First-principles data

Compound, Symmetry, Case, experimental value, Method, Remark, Result
VSb2, I4/mcm, -2% biaxial strain parallel to (110), -, WC, -, "near-Fermi-level density of states (DOS, window half-width ≈ 0.2 eV) 0.820 states/eV per atom"
MoPt3, Pm-3m, -, -, r2SCAN+SOC, -, "near-Fermi-level density of states (DOS, window half-width ≈ 0.2 eV) 0.725 states/eV per atom; maximum local spin moment 1.658 μ_B; maximum absolute site-resolved orbital moment m_orb 0.034 μ_B"
black P, Cmce, -, -, optB88-vdW, -, "near-Fermi-level density of states (DOS, window half-width ≈ 0.2 eV) 0.018 states/eV per atom"
VTa2, P-3m1, lattice fixed to that of VMo2, -, LAK, -, "near-Fermi-level density of states (DOS, window half-width ≈ 0.2 eV) 1.307 states/eV per atom; average band velocity magnitude at EF 3.661 10⁵ m/s"
AgNi5, Pmmm, -, -, r²SCAN, -, "near-Fermi-level density of states (DOS, window half-width ≈ 0.2 eV) 1.139 states/eV per atom; spin polarisation near the Fermi level -74.65 %; maximum local spin moment 0.779 μ_B"
W5Cu, Cmmm, -, -, TPSS, -, "near-Fermi-level density of states (DOS, window half-width ≈ 0.2 eV) 0.794 states/eV per atom"
Ag2Cu3, R-3m, -, -, DFT-LDA, -, "near-Fermi-level density of states (DOS, window half-width ≈ 0.2 eV) 0.266 states/eV per atom"
Ti2Ru3IrAl2, I-4m2, -, -, HSE, -, "near-Fermi-level density of states (DOS, window half-width ≈ 0.2 eV) 0.367 states/eV per atom"
α-Sr2VO4, -, +1% biaxial strain parallel to (001), -, r²SCAN, -, "near-Fermi-level density of states (DOS, window half-width ≈ 0.2 eV) 0.329 states/eV per atom; spin polarisation near the Fermi level 97.72 %; maximum local spin moment 0.866 μ_B; strain energy 2.419 meV/atom; ⟨σ∥⟩ (tension positive) 2.692 GPa"
2H-TaS2, P63/mmc, uniaxially strained by +3% along [1-100], -, r2SCAN+D3(BJ), -, "near-Fermi-level density of states (DOS, window half-width ≈ 0.2 eV) 0.778 states/eV per atom; strain energy 9.881 meV/atom; axial stress under uniaxial loading (tensile positive) 5.526 GPa"
BaPd2As2, P4/mmm, -, -, r²SCAN, -, "near-Fermi-level density of states (DOS, window half-width ≈ 0.2 eV) 0.323 states/eV per atom; free-carrier plasma energy averaged over all directions 4.237 eV; intraband plasma energy for polarisation parallel to the basal plane 4.680 eV; c-axis Drude plasma frequency 3.171 eV; (ρλ)_avg over directions 22.30 10⁻¹⁶ Ω m²; bulk resistivity × MFP, basal plane 19.00 10⁻¹⁶ Ω m²"
Pd2AuIn4, C2/m, +4.5% shear strain between [010] and [001], -, mBEEF, -, "near-Fermi-level density of states (DOS, window half-width ≈ 0.2 eV) 0.386 states/eV per atom"
MoSe2, R-3m, -, -, DFT-LDA, -, "near-Fermi-level density of states (DOS, window half-width ≈ 0.2 eV) 0.287 states/eV per atom; average band velocity magnitude at EF 3.852 10⁵ m/s"
La2NiGa, Amm2, lattice fixed to that of La2PtGa, -, r²SCAN, -, "near-Fermi-level density of states (DOS, window half-width ≈ 0.2 eV) 1.163 states/eV per atom; average band velocity magnitude at EF 1.979 10⁵ m/s"
La3PS2, Immm, lattice fixed to that of Y3PS2, -, GGA-PBEsol, -, "near-Fermi-level density of states (DOS, window half-width ≈ 0.2 eV) 0.362 states/eV per atom"
Cu3Sn2S2, R-3m, on the lattice of Pd3Sn2S2, -, DFT-LDA, doubtful, "near-Fermi-level density of states (DOS, window half-width ≈ 0.2 eV) 0.455 states/eV per atom"
VPt3, Pm-3m, -1.5% uniaxial strain along [001], "unstrained VPt3 (phase not stated): ordered moment 1 μB (for V, 1.7 K, atomically ordered)", r²SCAN, -, "near-Fermi-level density of states (DOS, window half-width ≈ 0.2 eV) 0.936 states/eV per atom; spin polarisation near the Fermi level 61.62 %; maximum local spin moment 1.729 μ_B; strain energy 2.564 meV/atom; axial stress under uniaxial loading (tensile positive) -3.663 GPa"
Ge3Si2C, P3m1, "(10-10) plane strained biaxially by +1%, remaining dimensions unchanged", -, SG4, -, "near-Fermi-level density of states (DOS, window half-width ≈ 0.2 eV) 0.108 states/eV per atom; strain energy 2.476 meV/atom; ⟨σ∥⟩ (tension positive) 2.265 GPa"
BaMgAg, P-6m2, -, -, HSE, -, "near-Fermi-level density of states (DOS, window half-width ≈ 0.2 eV) 0.592 states/eV per atom; average band velocity magnitude at EF 5.893 10⁵ m/s"
Pt3Ir3GeSi2, P-62m, -, -, HSE, -, "near-Fermi-level density of states (DOS, window half-width ≈ 0.2 eV) 0.457 states/eV per atom"
Ga2Al2N3As, P3m1, P = 5 GPa, -, r2SCAN-L, -, "near-Fermi-level density of states (DOS, window half-width ≈ 0.2 eV) 0.129 states/eV per atom"
Pd2B, Pnnm, -1.2% biaxial strain parallel to (100), -, HSE, -, "near-Fermi-level density of states (DOS, window half-width ≈ 0.2 eV) 0.209 states/eV per atom; strain energy 1.872 meV/atom; ⟨σ∥⟩ (tension positive) -2.143 GPa"
Cd3PbSe4, Pmmm, lattice fixed to that of Ca3PbSe4, -, r²SCAN, -, "near-Fermi-level density of states (DOS, window half-width ≈ 0.2 eV) 0.104 states/eV per atom"
Ca2Si3, Immm, -, -, HSE, -, "near-Fermi-level density of states (DOS, window half-width ≈ 0.2 eV) 0.334 states/eV per atom"
PtAu2, Cmcm, -, -, r²SCAN, -, "near-Fermi-level density of states (DOS, window half-width ≈ 0.2 eV) 0.335 states/eV per atom; free-carrier plasma energy averaged over all directions 5.813 eV; (ρλ)_avg over directions 12.61 10⁻¹⁶ Ω m²"
Hf3TiC2Ge2, P3m1, -, -, r2SCAN+SOC, doubtful, "near-Fermi-level density of states (DOS, window half-width ≈ 0.2 eV) 0.348 states/eV per atom"
RuIrGe2, Pmc21, -, -, GGA-PBEsol, -, "near-Fermi-level density of states (DOS, window half-width ≈ 0.2 eV) 0.416 states/eV per atom; G_VRH 92.39 GPa; Young's modulus (Voigt–Reuss–Hill average) 242.2 GPa; Poisson's ratio (Hill) 0.311; longitudinal acoustic velocity (polycrystalline average) 5.209 km/s; polycrystalline shear wave velocity 2.731 km/s"
Pd7Cd, Fm-3m, uniaxially strained by -1.2% along [110], -, GGA-PBEsol, -, "near-Fermi-level density of states (DOS, window half-width ≈ 0.2 eV) 1.438 states/eV per atom; strain energy 1.107 meV/atom; axial stress under uniaxial loading (tensile positive) -2.080 GPa"
Nb2WAl, Fm-3m, -, -, HSE, -, "near-Fermi-level density of states (DOS, window half-width ≈ 0.2 eV) 0.934 states/eV per atom; average band velocity magnitude at EF 3.413 10⁵ m/s"
Hf2PdAg, P4/mmm, -, -, rev-vdW-DF2, doubtful, "near-Fermi-level density of states (DOS, window half-width ≈ 0.2 eV) 1.068 states/eV per atom; average band velocity magnitude at EF 3.152 10⁵ m/s"
NbRuSi, P-6m2, -, -, rMS-RPBEl, -, "near-Fermi-level density of states (DOS, window half-width ≈ 0.2 eV) 0.500 states/eV per atom; average band velocity magnitude at EF 5.583 10⁵ m/s"
ZnNi4AlP, P4/mmm, -, -, GGA-PBEsol, -, "near-Fermi-level density of states (DOS, window half-width ≈ 0.2 eV) 0.669 states/eV per atom; G_VRH 68.20 GPa; Young's modulus (Voigt–Reuss–Hill average) 182.1 GPa; single-crystal elastic constant C11 266.5 GPa; single-crystal elastic constant C12 125.1 GPa; single-crystal elastic constant C13 152.2 GPa"